Computed values

Rb3Ce3ThSe8 (R-3m) | r²SCAN+rVV10 | quadrupole coupling size (Th) 944 MHz | highest NQR line (Th) 283 MHz
Cs2CaRuH6 (P-3m1) | DFT-r2SCAN | quadrupole coupling size (Ca) 10.7 MHz | highest NQR line (Ca) 2.29 MHz | field gradient Vzz (Ru) 3.40 ×10²¹ V/m² | field gradient's asymmetry (Ru) 0.00 | quadrupole coupling size (Ru) 37.9 MHz | highest NQR line (Ru) 11.4 MHz
ScBi₂Rb₃S₆ (C2/m, monoclinic) | r²SCAN+rVV10 | quadrupole coupling size (Sc) 4.02 MHz | highest NQR line (Sc) 0.854 MHz
BiNaO₂ (P2/c, monoclinic) | DFT-r2SCAN | quadrupole coupling size (Bi) 607 MHz | highest NQR line (Bi) 96.6 MHz
AlSc₄N₂S (P6̄m2, hexagonal) | DFT-r2SCAN | quadrupole coupling size (N) 0.115 MHz | highest NQR line (N) 0.086 MHz | field gradient Vzz (S) 3.60 ×10²¹ V/m² | field gradient's asymmetry (S) 0.00 | quadrupole coupling size (S) 6.04 MHz | highest NQR line (S) 3.02 MHz
Ga₄Ag₃PdSr₂ (P4̄m2, tetragonal) | DFT-r2SCAN | quadrupole coupling size (Pd) 65.2 MHz | highest NQR line (Pd) 19.6 MHz
CsCaScBr6 (P312) | r²SCAN+rVV10 | quadrupole coupling size (Ca) 0.454 MHz | highest NQR line (Ca) 0.097 MHz | field gradient Vzz (Sc) -0.39 ×10²¹ V/m² | field gradient's asymmetry (Sc) 0.00 | quadrupole coupling size (Sc) 2.08 MHz | highest NQR line (Sc) 0.447 MHz
TiTa2Nb (P4/mmm) | DFT-r2SCAN | quadrupole coupling size (Ta) 711 MHz | highest NQR line (Ta) 146 MHz | field gradient Vzz (Nb) -1.84 ×10²¹ V/m² | field gradient's asymmetry (Nb) 0.59 | quadrupole coupling size (Nb) 14.2 MHz | highest NQR line (Nb) 2.30 MHz
GeV₄Se₄S₄ (F4̄3m, cubic) | DFT-r2SCAN | quadrupole coupling size (S) 5.16 MHz | highest NQR line (S) 2.58 MHz
BaSrHfZrO6 (P21) | DFT-r2SCAN | quadrupole coupling size (Sr) 24.7 MHz | highest NQR line (Sr) 4.12 MHz | field gradient Vzz (Hf) -1.78 ×10²¹ V/m² | field gradient's asymmetry (Hf) 0.79 | quadrupole coupling size (Hf) 145 MHz | highest NQR line (Hf) 29.1 MHz
Sr2AlTiS5 (Cmc21) | DFT-r2SCAN | quadrupole coupling size (Ti) 35.9 MHz | highest NQR line (Ti) 7.67 MHz
GaZn₄Ba₂Si₃ (P4̄m2, tetragonal) | DFT-r2SCAN | quadrupole coupling size (Ga) 42.9 MHz | highest NQR line (Ga) 21.5 MHz